Computed values

At the AFQMC on cohesion (against r²SCAN) level, PbFCl-type CaHCl (space group P4/nmm) shows a ΔE_coh (AFQMC − DFT) of -0.06 eV per atom. At the AFQMC on cohesion (against r²SCAN) level, TlAgSe (space group P4/nmm) shows a ΔE_coh (AFQMC − DFT) of 0.08 eV per atom. According to AFQMC on cohesion (against r²SCAN), BeBCN3 (space group P1) has a ΔE_coh (AFQMC − DFT) of -0.11 eV per atom. According to AFQMC on cohesion (against r²SCAN), Rb2AlHF4 (space group P4/mmm) has a ΔE_coh (AFQMC − DFT) of 0.00 eV per atom. At the AFQMC on cohesion (against r²SCAN+rVV10) level, ordered Cs0.5Rb1.5O (space group P-4m2) shows a ΔE_coh (AFQMC − DFT) of -0.11 eV per atom. According to AFQMC on cohesion (against r²SCAN+rVV10), Ba2AsO (space group I4/m) has a ΔE_coh (AFQMC − DFT) of -0.30 eV per atom. According to AFQMC on cohesion (against r²SCAN), As2O5 (space group C2/c) has a ΔE_coh (AFQMC − DFT) of 0.04 eV per atom. At the AFQMC on cohesion (against r²SCAN) level, BPO4 (space group C2221) shows a ΔE_coh (AFQMC − DFT) of -0.05 eV per atom. According to AFQMC on cohesion (against r²SCAN), BeAlON (space group Pca21) has a ΔE_coh (AFQMC − DFT) of -0.04 eV per atom. According to AFQMC on cohesion (against r²SCAN), CaSiN2 (space group I-42d) has a ΔE_coh (AFQMC − DFT) of -0.05 eV per atom. According to AFQMC on cohesion (against r²SCAN+rVV10), Ba2BeP2 (space group Ibam) has a ΔE_coh (AFQMC − DFT) of -0.27 eV per atom. At the AFQMC on cohesion (against r²SCAN) level, KCuH2 (space group Immm) shows a ΔE_coh (AFQMC − DFT) of -0.09 eV per atom. At the AFQMC on cohesion (against r²SCAN+rVV10) level, CsRbO (space group F-43m) shows a ΔE_coh (AFQMC − DFT) of -0.10 eV per atom. According to AFQMC on cohesion (against r²SCAN), chalcopyrite-type NaPN2 has a ΔE_coh (AFQMC − DFT) of 0.03 eV per atom. At the AFQMC on cohesion (against r²SCAN+rVV10) level, CsCl-type CsI shows a ΔE_coh (AFQMC − DFT) of -0.03 eV per atom. According to AFQMC on cohesion (against r²SCAN), anticotunnite Li2O has a ΔE_coh (AFQMC − DFT) of 0.07 eV per atom. At the AFQMC on cohesion (against r²SCAN) level, PbMg(TeO3)2 (space group R-3) shows a ΔE_coh (AFQMC − DFT) of 0.00 eV per atom. According to AFQMC on cohesion (against r²SCAN), Cs3InH6 (space group C2/m) has a ΔE_coh (AFQMC − DFT) of 0.02 eV per atom. According to AFQMC on cohesion (against r²SCAN), β-TeO3 has a ΔE_coh (AFQMC − DFT) of -0.07 eV per atom. According to AFQMC on cohesion (against r²SCAN), elpasolite-type (NH4)2NaAlF6 has a ΔE_coh (AFQMC − DFT) of 0.03 eV per atom. At the AFQMC on cohesion (against r²SCAN) level, MgBe2N2 (space group P-3m1) shows a ΔE_coh (AFQMC − DFT) of -0.10 eV per atom. According to AFQMC on cohesion (against r²SCAN), vacancy-ordered double perovskite Cs2TeBr6 (space group Fm-3m) has a ΔE_coh (AFQMC − DFT) of 0.07 eV per atom. According to AFQMC on cohesion (against r²SCAN), Mg(OH)F (space group Pnma) has a ΔE_coh (AFQMC − DFT) of -0.02 eV per atom. At the AFQMC on cohesion (against r²SCAN) level, zabuyelite (Li2CO3) (space group C2/c) shows a ΔE_coh (AFQMC − DFT) of -0.01 eV per atom. At the AFQMC on cohesion (against r²SCAN) level, NaCuF4 (space group C2/m) shows a ΔE_coh (AFQMC − DFT) of -0.24 eV per atom. At the AFQMC on cohesion (against r²SCAN+rVV10) level, anti-Ruddlesden-Popper Ca4Sb2O shows a ΔE_coh (AFQMC − DFT) of -0.32 eV per atom. At the AFQMC on cohesion (against r²SCAN) level, K3AlH6 (space group P2_1/c) shows a ΔE_coh (AFQMC − DFT) of 0.00 eV per atom. At the AFQMC on cohesion (against r²SCAN+rVV10) level, Cu3PS4 (space group I-42m) shows a ΔE_coh (AFQMC − DFT) of -0.19 eV per atom. At the AFQMC on cohesion (against r²SCAN+rVV10) level, AgI (space group Fm-3m) shows a ΔE_coh (AFQMC − DFT) of -0.11 eV per atom. At the AFQMC on cohesion (against r²SCAN) level, Ca3Al2O6 (space group I4/mmm) shows a ΔE_coh (AFQMC − DFT) of -0.13 eV per atom. According to AFQMC on cohesion (against r²SCAN), CaBe2AsP (space group P3m1) has a ΔE_coh (AFQMC − DFT) of -0.12 eV per atom. According to AFQMC on cohesion (against r²SCAN), ilmenite AgSbO3 (space group R-3) has a ΔE_coh (AFQMC − DFT) of -0.04 eV per atom.